CsI4KRb2 (Cmmm, no. 65) was studied in r2SCAN+D4, where its cell volume per atom equals 50.2 Å³ per atom.
Within PET-MAD-S 1.6 (machine-learned potential), PRu2Zn (P4/mmm, no. 123) is found to have a formation energy from the elements of -0.37 eV per atom.
Within WC+SOC, NbS (P-6m2, no. 187) (under biaxial strain of +1% in the (10-10) plane) is found to have a D(E) averaged from about 0.2 eV below to about 0.2 eV above EF of 0.649 states/eV per atom and a ⟨vF⟩ of 5.509 10⁵ m/s.
LiNi2P2 (I4/mmm, no. 139) (under biaxial strain of +1.5% in the (001) plane) was studied in r²SCAN, where its min. optical phonon freq. at Γ (imag. as negative) equals 152.3 1/cm.
MnO3Zn (R-3, no. 148) was studied in SevenNet-0 (machine-learned potential), where its min. optical phonon freq. at Γ (imag. as negative) equals 108.3 1/cm.
Within HSE, AgCuLa2Mg2P4 (Cm, no. 8) is found to have a cell volume per atom of 21.4 Å³ per atom.
2H-CuGaO2 was studied in HSE06+BSE, where its binding energy of the first direct exciton equals 0.365 eV and its refractive index at 589 nm including excitonic effects equals 2.491.
Within r2SCAN+D3(BJ), AlCs2ScTe4 (C2, no. 5) is found to have a static dielectric constant κ of 7.5.